Simulation summary

crystal  symmetry  system  theory  remark  result
cleavage of the Si–C bond in Si(OH)$_2$F-CH$_2$SiH$_3$ (model cluster for SiC or SiCO) by aqueous NH$_2$O⁻  -  associative alternative to the lowest reaction path identified, at 1 M etchant with 3 more explicit waters  r²SCAN-D4/SMD//B3LYP-D4  this method missed its lab check  Gibbs energy of activation at 25 °C taken as the largest increase from the reactants or any preceding minimum 141.3 kJ mol⁻¹
unsupported 8-cation-layer (011) slab cleaved from ferroelectric o-Hf$_{0.5}$Zr$_{0.5}$O$_2$ (Pca21)  -  polar axis c, Hf and Zr in alternating planes, -3% biaxial strain, 1 × (OH⁻ on the positive face and H⁺ on the negative face) per 35 Å² cell  LDA on r²SCAN+rVV10 geometries  not checked against measurements; the bare film is only metastable; it may have no barrier to the lower form; only metastable  reaction energy ΔE per +/− charge pair deposited on the surfaces of the adsorbate-free slab, with H$_2$O as reactant (negative if downhill) -4.587 eV
[Mn(C$_2$H$_5$NO$_2$)(OH)(H$_2$O)$_4$]²⁺ complex in water  -  octahedral, quintet, ligand bound by 1 carboxyl O, protonated at amine N; ligand, in any protonation state: glycinate  ωB97M-V/SMD//B3LYP-D4 with no outer waters  -  q$_{IAO}$(Mn) 1.70 e; glycinate group charge from IAO analysis 0.35 e; average intrinsic atomic orbital (IAO) charge per coordinated water molecule 0.11 e; hydroxide ligand IAO charge -0.47 e; partial charge on the most positive H atom from intrinsic atomic orbital analysis 0.443 e; spin density condensed to the manganese atom 3.87
niobium(III) nitride  P-6m2, No. 187  fluorine interstitial migration, highest-lying saddle configuration for diffusion in 3D, fluorine neighboured by 4 Nb and 3 N, host nitrogen dislodged from lattice sites  r²SCAN  -  minimum F-Nb distance 1.97 Å; minimum F-N distance 1.98 Å; F offset from the closest perfect-lattice N position (a vacancy) 1.16 Å; jump length of F 1.97 Å